Computed values

formula & space group & case & method & remark & result \\
\hline
an antiparallel bilayer of SnSe2 sliding from AbC AcB to AbC BaC stacking & - & under a vertical pressure of 8 GPa, sites lettered from the bottom, anions in capitals & rev-vdW-DF2 & not checked against measurements & lattice constant (fixed at the lone layer's) 3.838 Å; change in the electrostatic potential step (vacuum above minus below) -145.2 mV; switchable 2D polarization (half the magnitude of the change in the vertical dipole per area) 0.643 pC/m; 2D elastic constant C11 of one layer 62.0 N/m; 2D elastic constant C12 of one layer 14.7 N/m \\
the product complex of the gas-phase protolysis MoF6 + H2O2 → Mo(OOH)F5 + HF & - & singlet & PW6B95-D3(BJ)//ωB97X-D3(BJ) & not checked against measurements & enthalpy at 298 K relative to the separated reactants -41.9 kJ/mol \\
β-Si$_3$N$_4$(0001) (NH$_2$: 6.0 nm⁻², NH: 6.0 nm⁻²) & - & etch step (*N)2SiF2 + HCOOH(g) → (*N)SiF2(OCHO) + *NH (HCOOH breaking the Si-N back bond; once the site has reacted with 1 HF; the site also has a dative bond to *NH2), cell area 1.50 nm² & rev-vdW-DF2//r2SCAN+rVV10 & not checked against measurements; other bonds change too & reaction energy (from the separated reactants to the product) -0.64 eV; reaction energy (from the separated reactants to the product, at the best site found) -0.97 eV \\
dissociation of adsorbed OH into adsorbed H and O on Ni(111) & - & - & optB88-vdW//rev-vdW-DF2 & the same calculation in rev-vdW-DF2 missed its lab check & activation barrier from the adsorbed reactant 1.09 eV \\
amorphous oxide of In and Zn in the atomic ratio 1:1 & - & O atom (neighbours In at 2.02 Å (which has 5 O), In at 2.06 Å (6 O), In at 2.16 Å (5 O)), pristine structure from quench run 1, 1 eV line broadening, absolute energy scale set by the measured peak of ZnO & r2SCAN with a full core hole & such values missed their lab check; a learned potential made the glass & onset of the O K-edge absorption (where the cross-section reaches 0.25 Mb) 531.28 eV; centroid of the O K-edge absorption (over 528 to 548 eV) 538.14 eV; peak energy of the O K-edge absorption (1st of 3 peaks) 533.4 eV; peak energy of the O K-edge absorption (2nd of 3 peaks) 539.1 eV; peak energy of the O K-edge absorption (3rd of 3 peaks) 544.8 eV \\
amorphous SiO2 with 4.1 OH per nm² & - & intact adsorbed HfCp(NMe2)3, coverage 0.69 per nm² & r2SCAN on r2SCAN+rVV10 geometries & one small patch, and a learned potential made the glass; the surface is metastable, as it has a lower form; at best metastable, as a reacted form is lower & shift of the vacuum level by the adsorbate (relative to the adsorbate-free surface) -0.83 eV \\
the gas-phase reaction SnMe3(NEtMe) → SnHMe3 + MeN=CHMe & - & - & CCSD(T)//PBE0-D3(BJ) & not checked against measurements & reaction enthalpy at 298 K 73.8 kJ/mol \\
V_N defect in the interface region of Si$_4$O$_5$N$_2$ on Si(001) & - & in a-Si$_4$O$_5$N$_2$ 1.9 Å from interface 2, at a site bound to 3 Si, Fermi energy at the Si valence-band edge, against the isolated N$_2$ molecule & r²SCAN & one site in one model; a lower state of another sort isn't counted; not checked against measurements & formation energy (charge 0) 4.81 eV \\
aqueous cleavage of the Si-O bond of Si(OSiH3)(OH)2-OSiH3 (a cluster model of SiO2) by water (helped by acetic acid) & - & 3 additional explicit H₂O, etchant at 1 mol L⁻¹, associative reaction path & ωB97M-V/C-PCM//B3LYP-D4 & this method missed its lab check; in ωB97M-V/SMD it lies below a neighboring minimum, so is no barrier from that side & Gibbs energy of the second transition state relative to the separated reactants (H transfer, 25 °C) 90.5 kJ/mol; Gibbs energy of the third transition state relative to the separated reactants (H transfer, 25 °C) 78.0 kJ/mol; Gibbs energy of the fourth transition state relative to the separated reactants (Si-O breaks, 25 °C) 75.2 kJ/mol \\
Ir adatom on free-standing single-layer hexagonal BN with a four-atom vacancy (one N plus its three nearest neighbours) and 6 O-substituted rim atoms & - & - & rev-vdW-DF2 on r2SCAN+rVV10 geometries & not checked against measurements; assumes that the spin changes freely & barrier to pass through the sheet from where it lands 0.61 eV \\
β-ZrF$_4$(100) with one additional formula unit of ZrF$_4$ & - & reaction Zr(CH3)2* + 2 F* → ZrF2(CH3)2(g) at the added Zr atom (originally bonded to 6 F), 1.54 nm² supercell & ωB97M-V//r2SCAN+rVV10 & not checked against measurements & desorption energy of the etch product 2.08 eV \\
reaction Co(CO)3(NO)(g) + 2 SiH4(g) → CoSi2(s) + 3 CO(g) + 4 H2(g) + NO(g) & - & - & ωB97M(2) with measured sublimation enthalpies and rev-vdW-DF2's formation energy of the solid & the same calculation in ωB97M-V missed its lab check & reaction enthalpy at 298 K 2.50 eV \\
La-doped wurtzite Al$_{0.75}$Sc$_{0.25}$N with La on 16.7% of cation sites & - & (0001) thin film under -1% biaxial strain, one quasirandom Al$_{28}$Sc$_{12}$La$_8$N$_{48}$ supercell, monodomain state & r2SCAN+rVV10 & not checked against measurements & piezoelectric constant e33 1.72 C/m²; piezoelectric constant e31 -0.75 C/m²; piezoelectric constant e15 -0.65 C/m²; piezoelectric constant e31,f of a clamped film -1.62 C/m² \\
InGaZnO$_4$ (amorphous) & - & O atom (bonded to 2 In and 1 Zn; 3.89 Å from the defect) at interstitial H (charge +1; as a hydroxyl; nearest metals Zn at 2.2 Å, Zn at 2.4 Å, In at 2.5 Å, Ga at 2.7 Å and Ga at 2.8 Å) & LAK on r2SCAN geometries & such values missed their lab check; a learned potential made the glass & quadrupole coupling C_Q of ¹⁷O 5.18 MHz \\
gas-phase dissociative electron attachment e⁻ + RuCpMe(CO) → RuMe(CO) + Cp⁻ & - & - & r2SCAN-D4//ωB97X-D3(BJ) & not checked against measurements & thermochemical threshold energy at 0 K 1.94 eV \\
ScRhGe & P-62m & r2SCAN structure & r2SCAN with spin–orbit coupling + Boltzmann transport with a constant mean free path & not checked against measurements & transverse orbital magnetoresistance Δρ/ρ (averaged over three axes, with field times mean free path at 100 T nm) 2.0 %; transverse orbital magnetoresistance Δρ/ρ (averaged over three axes, with field times mean free path at 1000 T nm) 68 %; longitudinal orbital magnetoresistance Δρ/ρ (averaged over three axes, with field times mean free path at 100 T nm) 1.1 %; longitudinal orbital magnetoresistance Δρ/ρ (averaged over three axes, with field times mean free path at 1000 T nm) 29 % \\
bulk InAs (F-43m) in which 1.56% of the indium sites are occupied by beryllium (impurity density 2.8×10²⁰ cm⁻³) & - & without spin-orbit coupling, r2SCAN+rVV10 cell size and shape kept as before doping, periodically spaced neutral dopants & r²SCAN & the same calculation in HSE06 missed its lab check & rise of the absorption edge (undoped host with as many holes in rigid bands) 0.247 eV; optical effective mass (undoped host with as many holes in rigid bands) 0.468 m_e; unscreened plasma energy (undoped host with as many holes in rigid bands) 0.904 eV \\
gaseous TaOCl2⁻ & - & singlet, anion of: dichlorooxotantalum & ωB97X-D3(BJ) & - & Ta-O distance 1.722 Å; Ta-Cl distance (center to ligand) 2.352 Å; Cl-Ta-Cl angle 136 degrees; Cl-Ta-O angle 112 degrees \\
gas-phase ion-pair formation e⁻ + Hf(OEt)3 → Hf(OEt)2⁺ + OEt⁻ + e⁻ & - & - & r2SCAN-D4//ωB97X-D3(BJ) & not checked against measurements & thermochemical threshold energy at 0 K 9.32 eV \\
amorphous Al$_2$O$_3$ surface with an OH density of 7.2 nm⁻² & - & reaction OH* + MeSO3H → O3SMe* + H2O (MeSO3H = methanesulfonic acid), surface cell area 1.11 nm² & ωB97M-V//r2SCAN+rVV10 & not checked against measurements; one patch of a glass that a learned potential made; the slab has a lower form & reaction energy (from the separated reactants to the adsorbed products) -1.81 eV; reaction energy (from the separated reactants to the separated products) -0.41 eV; desorption energy of the gaseous product 1.39 eV \\
interstitial oxygen in amorphous indium gallium zinc oxide (In:Ga:Zn = 1:1:4) & - & site-averaged, Fermi level at the conduction band minimum (n-type limit), ½O$_2$ reference & HSE06 (relaxed in HSE06) & a learned potential made the glass; not checked against measurements, and a related check on crystals missed & formation energy (charge 0) 0.93 eV; formation energy (charge -1) 0.23 eV; formation energy (charge -2) -1.21 eV \\
amorphous In-Ga oxide (In:Ga = 1:2) & - & O vacancy (charge +1; the missing O was bonded to 1 In and 2 Ga; nearest metals Ga at 1.5 Å, Ga at 2.1 Å, In at 2.2 Å, Ga at 3.4 Å and Ga at 3.4 Å) & LAK on r2SCAN geometries & not checked against measurements; a learned potential made the glass; this form is never the stable one in HSE06 & standard deviation of the whole ESR pattern from In, Ga and H hyperfine splittings 170.7 mT; standard deviation of the whole ESR pattern from In, Ga and H hyperfine splittings (without the nucleus that adds most) 31.8 mT; participation ratio of the spin (as a share of a cell of about 180 atoms) 0.048 \\
third transition state in the aqueous cleavage of the Si-H bond of SiH(GeH3)2-H (a cluster model of SiGe) by OH⁻ & - & 3 further explicit waters, etchant at 1 mol/L, associative path; at this point: H transfer & ωB97M-V/SMD//B3LYP-D4 & - & intrinsic atomic orbital charge on the central Si 0.80 e; intrinsic atomic orbital charge on the leaving H -0.43 e \\
hydroxylated ($\bar{1}$11) surface of monoclinic HfO$_2$ with 2.3 terminal OH/nm² and 2.3 bridging OH/nm² & - & band of the torsion of OH bonded to Hf (mixed with the bend of OH bonded to Hf; 2 modes per cell) at the reacting site after the step Mo(CO)6 → Mo(CO)5* + CO, 1.3 nm² surface cell & r2SCAN+rVV10 & such values missed their lab check in r2SCAN+rVV10; the product may have lower forms; less sure, as it couples to atoms that were held & harmonic wavenumber of the band's lowest mode 564 cm-1; harmonic wavenumber of the band's highest mode 576 cm-1 \\